Computed values

formula & functional & remark & rate per path of hopping in the easiest direction (25 °C) [s⁻¹] & rate per path of hopping in the easiest direction (100 °C) [s⁻¹] & rate per path of hopping in the easiest direction (250 °C) [s⁻¹] & rate per path of hopping in the easiest direction (400 °C) [s⁻¹] \\
\hline
single Mo adatom on the Co(0001) surface alloy with 25 at.% Ti in the outermost layer & transition-state theory on r2SCAN+rVV10 with RPBE's prefactor & not checked against measurements; the added element's arrangement is assumed & 0.0039 & 4.3 & 12000 & 1e+06 \\
isolated Co adatom on strained Ru(0001) (in-plane εxx = εyy = −3%) & transition-state theory on PBEsol with r2SCAN+rVV10's prefactor & not checked against measurements & 1e+08 & 7.8e+08 & 7.8e+09 & 2.8e+10 \\
lone Rh adatom on an Mo-doped Rh(111) surface (1/4 of top-layer sites substituted) & transition-state theory on r2SCAN+rVV10 with PBEsol's prefactor & not checked against measurements; the program warned about an electronic state; the slab's magnetism may be an artefact; the added element's arrangement is assumed & 0.016 & 11 & 20000 & 1.3e+06 \\
a single Al adatom on bare β-Mo2N(001) & transition-state theory on RPBE with rev-vdW-DF2's prefactor & the same calculation in r2SCAN+rVV10 missed its lab check on barriers & 0.84 & 330 & 300000 & 1.3e+07 \\